Calculated properties

* (110) NbFr2Br6 surface in Fm-3m, 3.8 Å thick layer: PET-MAD-S 1.6 (machine-learned potential) specific surface energy 0.18 J/m2
* (10-10) Al3Cu2PtZr3 surface in P-62m, 5.7 Å thick layer: r2SCAN+SOC (remark: doubtful: it includes the strain energy of another functional's geometry) specific surface energy 2.26 J/m2
* (110) cubic BiRb3 surface, 12.6 Å thick layer: MS-PBEl (remark: doubtful: it includes the strain energy of another functional's geometry) specific surface energy 0.15 J/m2
* (11-20) SnHgSr surface in P6_3mc, 9.8 Å thick layer: PBEsol specific surface energy 0.77 J/m2
* (100) Sr2ZnPBi surface in Cmc2_1, 8.8 Å thick layer: SevenNet-l3i5 (machine-learned potential) specific surface energy 0.48 J/m2
* (010) ordered CuTe0.5Se1.5 surface in Cc, 17.1 Å thick layer: WC (remark: doubtful: it includes the strain energy of another functional's geometry) specific surface energy 0.28 J/m2
* (110) SnSr2O4 surface in Cmce, 10.4 Å thick layer: HISS (remark: doubtful: it includes the strain energy of another functional's geometry) specific surface energy 1.35 J/m2
* (110) Ga3FeSc4 surface in P4/mmm, 6.8 Å thick layer: HSE06 (remark: doubtful: it includes the strain energy of another functional's geometry) specific surface energy 1.15 J/m2
* (110) GaInNAs surface in Pmc2_1, 6.6 Å thick layer: r²SCAN specific surface energy 0.67 J/m2
* Ti5Nb2 in C2/c, (001) surface, 13.4 Å film: MACE-MPA-0 (machine-learned potential) specific surface energy 1.93 J/m2
* (110) CuAgScY surface in F-43m, 9.7 Å thick layer: r²SCAN specific surface energy 1.13 J/m2
* (10-10) ordered PbS0.5Se0.25Te0.25 surface in R-3m, 3.7 Å thick layer: MACE-MPA-0 (machine-learned potential) specific surface energy 0.33 J/m2
* (110) RuMo2Ti2 surface in I4/mmm, 8.7 Å thick layer: HSE06 (remark: doubtful: it includes the strain energy of another functional's geometry) specific surface energy 2.82 J/m2
* (110) vacancy-ordered double perovskite PdRb2Br6 surface, 14.6 Å thick layer: CHGNet 0.3.0+D3(BJ) (machine-learned potential) specific surface energy 0.25 J/m2
* (100) Al2AuZr2 surface in P4/mbm, 16.4 Å thick layer: r²SCAN specific surface energy 1.90 J/m2
* (11-20) ordered InP0.75As0.25 surface in P3m1, 4.2 Å thick layer: HISS (remark: doubtful: it includes the strain energy of another functional's geometry) specific surface energy 0.54 J/m2
* (110) WTaSi4 surface in P4/mmm, 11.4 Å thick layer: HSE06 (remark: doubtful: it includes the strain energy of another functional's geometry) specific surface energy 2.57 J/m2
* (110) Zn3Ca2Ge surface in Pmc2_1, 3.8 Å thick layer: PET-OMAD-S (machine-learned potential) specific surface energy 1.10 J/m2
* (010) La6GeSe5 surface in C2/m, 12.8 Å thick layer: HSE06 (remark: doubtful: it includes the strain energy of another functional's geometry) specific surface energy 0.81 J/m2
* (101) Ir5Mo4V surface in P4/mmm, 10.8 Å thick layer: SevenNet-0 (machine-learned potential) specific surface energy 2.81 J/m2
* Ag2Se in Pnma, (010) surface, 4.8 Å film: HISS+SOC (remark: doubtful: it includes the strain energy of another functional's geometry) specific surface energy 0.17 J/m2
* (010) InGeTe3 surface in P2_1/m, 4.2 Å thick layer: WC (remark: doubtful: it includes the strain energy of another functional's geometry) specific surface energy 0.33 J/m2
* (100) Ru2TaGe surface in I4/mmm, 8.3 Å thick layer: PET-OMAD-S (machine-learned potential) specific surface energy 2.23 J/m2
* (001) RbSb2Se4 surface in P-1, 9.3 Å thick layer: HSE06 specific surface energy 0.16 J/m2
* (100) AlB5N6 surface in C2, 11.9 Å thick layer: PBEsol (remark: doubtful: the cell isn't fully relaxed) specific surface energy 2.42 J/m2
* (110) FeNaCs2Cl6 double perovskite surface, 14.5 Å thick layer: HSE06 specific surface energy 0.20 J/m2
* (101) Mo3Ta2 surface in P4/mmm, 12.5 Å thick layer: optB88-vdW (remark: doubtful: it includes the strain energy of another functional's geometry) specific surface energy 3.46 J/m2
* (10-11) AlB2-type VB2 surface, 11.7 Å thick layer: r2SCAN+D3(BJ)-ATM specific surface energy 2.46 J/m2
* (001) V surface in Pm-3n, 8.9 Å thick layer: r2SCAN+D3(BJ)-ATM specific surface energy 3.15 J/m2 [experimental value: V (bcc, Im-3m): mean surface energy 2.5 J/m²]
* (110) BeO surface in F-43m, 5.4 Å thick layer: LAK (remark: doubtful: it includes the strain energy of another functional's geometry) specific surface energy 1.58 J/m2
* (10-10) Sc2S surface in P6_3/mmc, 8.9 Å thick layer: PBEsol specific surface energy 1.38 J/m2
* (10-10) Bi2AuMg6 surface in P-62m, 13.2 Å thick layer: HISS (remark: doubtful: it includes the strain energy of another functional's geometry) specific surface energy 0.45 J/m2